Task: estimate the PBE0-D3(BJ)/SMD//B3LYP-D4 result for the OH⁻-induced splitting of the Si–N bond of the water-solvated silicon nitride cluster Si(NH2)(OH)2-NHSiH3 (3 extra explicit H2O, [etchant] = 1 M, associative pathway) (remark: this method missed its lab check; the change with temperature is unreliable; probably overstates the barrier, as another protonated group would leave first; ωB97M-V's Si-N barriers are far below those from measured etch rates).
Answer: log₁₀(k_TST/s⁻¹) per bond (80 °C, [etchant] = 1 M) 4.0

Task: estimate the r2SCAN+rVV10 result for one Mg atom on free-standing monolayer 1T-HfS2 with one S vacancy in the upper face (where it lands from above).
Answer: Bader charge on the Mg atom 0.99 e, d_min(Mg–S) 2.53 Å and d_min(Mg–Hf) 3.06 Å

Q: What does r2SCAN with semicore states give for an O atom (bonded to 2 In and 1 Ga at 1.85 to 2.17 Å) in a-InGaZnO (In:Ga:Zn = 2:2:1) (no defects, quench #4) (remark: such values missed their lab check; a learned potential made the glass)?
A: The ¹⁷O C_Q is 5.17 MHz.

Task: estimate the PBEsol + Landauer transport result for the Σ7 (312) twin boundary in B20 CoSi (remark: the same calculation in r2SCAN missed its lab check on pure metals' clean boundaries; sensitive to the cell, as the crystal has few channels; its magnetic state is unsure).
Answer: spin-up channel area-specific resistance 63.2 fΩ m² and spin-down areal resistance 63.2 fΩ m²

Task: estimate the PBEsol result for W on Si's site paired with one Si vacancy in W5Si3 [I4/mcm] (remark: the same calculation in r2SCAN missed its lab check on diffusion in compounds; a lower path may exist).
Answer: Em in the basal plane 5.28 eV, basal-plane diffusion activation energy Q, E_f + Em, stoichiometric composition at 300 °C 6.75 eV, migration barrier along c 3.52 eV, activation energy for diffusion along c (formation + migration), stoichiometric crystal at 300 °C 4.98 eV and Em (∥ c) from the lowest metastable minimum on the path 2.60 eV

Task: estimate the r2SCAN-D4//ωB97X-D3(BJ) result for the gas-phase dissociative ionization e⁻ + IrCp(CO)(SMe2) → Ir(CO)(SMe2) + Cp⁺ + 2 e⁻ (remark: not checked against measurements).
Answer: thermodynamic threshold (T = 0 K) 11.70 eV

Task: estimate the ωB97X-D3(BJ) result for gaseous SiCl3(Me-amd) (name: trichloro(N,N'-dimethylacetamidinato)silane).
Answer: q_Hirshfeld(Si) 0.35 e, lowest net atomic charge on Cl from Hirshfeld population analysis -0.20 e, most positive Hirshfeld charge on a single Cl atom -0.15 e and Hirshfeld charge on the N,N'-dimethylacetamidinato ligand 0.15 e

Q: What does LDA give for wurtzite AlN with Ca on 4.17% of the cation sites and Ti on 4.17% of the cation sites (stress-free, one quasi-random Al44Ca2Ti2N48 cell)?
A: The κ⊥ (static, perpendicular to c, fixed strain) is 8.64 and the static dielectric constant parallel to c at constant strain, ε∥^S is 10.51.

Q: What does PBEsol ΔSCF on r2SCAN+rVV10 geometries give for a surface P atom (bonded to 3 In, and to Ga of the adsorbate; 0.3 Å below the adsorbate-free surface's top heavy atom) beside reacted GaMe3 (split into C2H6Ga (on P) and CH3 (on In)) on clean InP(110) surface (adsorbed at an areal density of 0.68/nm²) (remark: its lab check passed, but had no case like this; other products may be lower)?
A: The P 2p3/2 core ionization energy (relative to the vacuum level of the surface with no adsorbate, calibrated using one experimental peak) is 133.76 eV and the P 2p3/2 chemical shift referenced to the substrate's own P 2p3/2 line is 0.25 eV.

Q: What does r²SCAN give for an O atom (bonded to 1 In, 1 Ga and 2 Zn; 3.32 Å from the defect) at an O vacancy (charge 0; the missing O was bonded to 3 In and 1 Ga; nearest metals Ga at 1.4 Å, In at 1.9 Å, In at 2.2 Å, In at 2.6 Å and Ga at 3.4 Å) in amorphous-phase InGaZnO4 (remark: such values missed their lab check; a learned potential made the glass)?
A: The ¹⁷O C_Q is -2.83 MHz and the asymmetry parameter η of the electric field gradient tensor is 0.78.

Task: estimate the DD-PBE0 on HSE06 geometries result for an indium-vacancy complex (InSi–VSi) in diamond cubic elemental silicon [Fd-3m] (charge 0, spin 1/2, about C2h symmetry, nucleus: Si with 3 Si at 2.35 to 2.38 Å and 1 In at 2.86 Å, with the most spin, mean of 2 alike) (remark: sensitive to the k-mesh).
Answer: ∫(ρ↑ − ρ↓) dV over the atom's Voronoi cell 0.177 electrons

Task: estimate the r2SCAN on PBEsol geometries result for vacancies created by randomly removing Si atoms in cobalt disilicide (CoSi2) [Fm-3m] (2.9 defects per 100 lattice sites, i.e. 4% of the Si sublattice).
Answer: approximate Co share of the projected DOS at the Fermi level 79 % and approximate Si share of the projected DOS at the Fermi level 21 %

Task: estimate the ωB97M-V//ωB97X-D3(BJ) result for the gas-phase dissociative ionization e⁻ + Mo(NtBu)2Me2 → Mo(NtBu)2Me⁺ + CH3 + 2 e⁻ (remark: not checked against measurements).
Answer: thermodynamic threshold (T = 0 K) 9.51 eV

Q: What does LAK on r2SCAN geometries give for a Ga atom (neighbours O at 1.84, 1.86, 1.86 and 1.86 Å; nearest metal Ga at 2.75 Å; 4.21 Å from the defect) at an O vacancy holding one H (charge 0; as H on metal; the missing O was bonded to 3 Ga; nearest metals Ga at 1.6 Å, Ga at 1.7 Å, Ga at 1.9 Å, Zn at 3.2 Å and Ga at 3.3 Å) in amorphous GaZnO_x (Ga/Zn = 5/1) (remark: not checked against measurements; a learned potential made the glass; the isotropic part lacks core polarization; this form is never the stable one in HSE06)?
A: The isotropic hyperfine parameter for ⁶⁹Ga is 63.4 MHz, the ⁶⁹Ga hyperfine tensor eigenvalue closest to zero is 61.1 MHz, the ⁶⁹Ga hyperfine tensor eigenvalue of second-largest magnitude is 61.2 MHz and the largest-magnitude principal value of the ⁶⁹Ga hyperfine tensor is 67.7 MHz.

Task: estimate the RPBE result for an isolated Co adatom on Cu(111) with 25% In in the top layer (remark: the same calculation in r2SCAN+rVV10 missed its lab check on metal adatoms; the added element's arrangement is assumed).
Answer: energy change on adsorbing an isolated atom on the surface (negative if bound) -2.651 eV

Task: estimate the RPBE result for W self-diffusion along the Σ9 (114)[1-10] symmetric tilt grain boundary in bcc W (remark: the same calculation in r2SCAN missed its lab check).
Answer: W vacancy migration energy along [1-10] 1.78 eV, W vacancy migration energy along [22-1] 1.78 eV, W SIA migration energy along [1-10] 0.62 eV and W SIA migration energy along [22-1] 1.36 eV

Q: What does rev-vdW-DF2 give for Ir4 Si5 [P21/m]?
A: The nearest-neighbor Ir-Ir distance is 2.863 Å, the d_min(Ir-Si) is 2.309 Å and the nearest-neighbor Si-Si distance is 2.617 Å.

Task: estimate the ωB97M-V//ωB97X-D3(BJ) result for Mo(PF3) → Mo + PF3 (gas phase) (remark: not checked against measurements; a ground state's spin is unsure).
Answer: bond strength (BDE, 0 K) 0.04 eV

Task: estimate the PBE0-D3(BJ) result for the gas-phase reaction NbI3 → NbI2 + I.
Answer: interatomic distance from niobium to the iodine atom of the leaving ligand in the reactant 2.630 Å, total Wiberg-Mayer bond index to the leaving ligand 1.09, compliance-based force constant of the bond that breaks 160 N/m, Bader charge of the leaving ligand in the reactant -0.47 e and ΔE_elec for dissociation into unrelaxed fragments 327 kJ mol⁻¹

Q: What does harmonic transition-state theory on optB88-vdW//rev-vdW-DF2 give for the reaction cyclo[CCHCHCHCH]* → cyclo[CCCHCHCH]* + H* on Si-terminated ZrSi2(021) (axes c < a < b) (remark: the same calculation in rev-vdW-DF2 missed its lab check on barriers)?
A: The log10 of the forward rate constant in s⁻¹ at 200 °C is 5.5, the log10 of the forward rate constant in s⁻¹ at 300 °C is 6.9, the log10 of the forward rate constant in s⁻¹ at 400 °C is 7.9 and the log10 of the backward rate constant in site⁻¹ s⁻¹ at 300 °C and unit coverages is 2.7.

Q: What does r2SCAN + harmonic transition-state theory give for O migration by the interstitial mechanism in Zr [P63/mmc] (in the fastest direction, nearly isotropic, under 1 bar of O2, as if the solution stayed dilute and no compound formed) (remark: this method missed its lab check on diffusivities; beyond the dilute limit, so only a formal value)?
A: The log₁₀[Φ/(atoms m⁻¹ s⁻¹)] at 100 °C is 71.8, the log₁₀[Φ/(atoms m⁻¹ s⁻¹)] at 400 °C is 47.8 and the log₁₀[Φ/(atoms m⁻¹ s⁻¹)] at 800 °C is 36.7.

Q: What does RPBE on r2SCAN geometries give for a substitutional titanium dopant (TiRu) in ruthenium metal (Ru) [P63/mmc] (remark: not checked against measurements)?
A: The impurity formation energy of Ti with μ_Ti = E_bulk(Ti) is -1.04 eV.

Task: estimate the HSE06 on r2SCAN geometries result for InAs (F-43m) with Te on 6.25% of the As sites (1.1×10²¹ cm⁻³) (periodic array of neutral dopants, at the undoped r2SCAN+rVV10 lattice, no spin-orbit coupling) (remark: not checked against measurements).
Answer: number of conduction-band electrons per donor 1 and calculated host Eg without dopants 0.377 eV

Task: estimate the r2SCAN-D4//ωB97X-D3(BJ) result for Br⁻ production by DEA to gas-phase TaOBr2 with TaOBr as the neutral fragment (remark: not checked against measurements; a ground state's spin is unsure).
Answer: thermodynamic threshold (T = 0 K) 1.33 eV